First-principles data

NaMnO2 [I41/amd] was studied in r2SCANh, where its formation energy equals -1.95 eV per atom.

rhombohedral LaWN₃ (lanthanum tungsten nitride) [R3̄c, No. 167] (nonmagnetic calculation) was studied in DFT-r2SCAN, where its formation energy equals -1.18 eV per atom.

Within DFT-r2SCAN, tetragonal BaAg₂C₄N₄ [I4/mmm, No. 139] is found to have a formation energy of -0.03 eV per atom.

Within DFT-HSE06, rhombohedral Au₃CsTe₂ [R3m, No. 160] is found to have a formation energy of -0.46 eV per atom.

Within DFT-PBE, CsReF8 [P422] is found to have a formation energy of -2.29 eV per atom.

Within DFT-PBE, η-Ta2N3 [Pnma] is found to have a formation energy of -1.02 eV per atom.

YTiCoSn [F-43m] was studied in DFT-r2SCAN, where its formation energy equals 0.11 eV per atom.

CaCu2SiS4 [Pmn21] was studied in DFT-r2SCAN, where its formation energy equals -1.00 eV per atom.

magnesium scandium sulfide thiospinel was studied in DFT-PBE, where its formation energy equals -1.81 eV per atom.

Within vdW-DF3-opt2, SrCl2 [P-3m1] is found to have a formation energy of -2.65 eV per atom. Measurements on SrCl2 (Fm-3m) find a formation enthalpy of -828 kJ/mol, or -2.86 eV/atom (standard enthalpy, from Born-Haber cycle data).

monoclinic TiCa₂GeO₆ [C2/m, No. 12] was studied in DFT-HSE06, where its formation energy equals -2.80 eV per atom.

CsNaTe [P4/nmm] was studied in r2SCAN+rVV10, where its formation energy equals -1.24 eV per atom.

monoclinic PdBr₄ [P2/c, No. 13] was studied in rev-vdW-DF2, where its formation energy equals -0.21 eV per atom.

Within DFT-r2SCAN, CuAlS2 [R3m] is found to have a formation energy of -0.85 eV per atom.

tetragonal HgCuKI₄ [I4̄, No. 82] was studied in r2SCAN+rVV10, where its formation energy equals -0.66 eV per atom.

monoclinic CrMn₃MgO₈ [Cm, No. 8] was studied in r2SCAN+U, where its formation energy equals -2.15 eV per atom.

Within DFT-r2SCAN, rhombohedral PrKTe₂ [R3̄m, No. 166] is found to have a formation energy of -1.69 eV per atom.

orthorhombic Be₂NaRbF₆ [Immm, No. 71] was studied in DFT-r2SCAN, where its formation energy equals -3.33 eV per atom.

Within r2SCAN+rVV10, rhombohedral CuF₃ (copper trifluoride) [R3̄, No. 148] is found to have a formation energy of -1.64 eV per atom.

orthorhombic MnBO₃ [Pnma, No. 62] was studied in r2SCAN+U, where its formation energy equals -2.29 eV per atom.

Within r2SCAN+U, rhombohedral Fe₅NaO₈ [R3m, No. 160] is found to have a formation energy of -1.70 eV per atom.

Within r2SCAN+rVV10, Cs2CdCrCl6 [I4/mmm] is found to have a formation energy of -1.87 eV per atom.

hexagonal CdAuCa [P6̄2m, No. 189] was studied in DFT-r2SCAN, where its formation energy equals -0.67 eV per atom.

Within DFT-r2SCAN, hexagonal Hg₃Gd [P6₃/mmc, No. 194] is found to have a formation energy of -0.41 eV per atom.